Calculated properties

When NbPo₃ (Cmcm) is calculated with PBEsol with the coupling to phonons, with spin-orbit coupling, the linear specific heat coefficient including spin-orbit effects is 6.67 mJ/(mol K²).